An O atom (bonded to 2 In and 2 Ga; 3.09 Å from the defect) at an O vacancy holding one H (charge +1; as H on metal; the missing O was bonded to 3 In and 1 Zn; nearest metals In at 2.1 Å, In at 2.3 Å, In at 2.4 Å, Zn at 2.4 Å and Zn at 3.0 Å) in amorphous InGaZnO4 was studied in DFT-r2SCAN (remark: such values missed their lab check; a learned potential made the glass; the sign means little, as η is near 1), where its ¹⁷O quadrupolar coupling constant C_Q equals 1.88 MHz and its asymmetry parameter η of the electric field gradient tensor equals 0.92.